MnP-type PtSi(010) with one adsorbed C atom per cell, 134 Å² surface cell
functional: DFT-r2SCAN
d_Pt-C (mean, added atom–substrate bonds): 2.31 Å
d_Si-C (mean, added atom–substrate bonds): 1.82 Å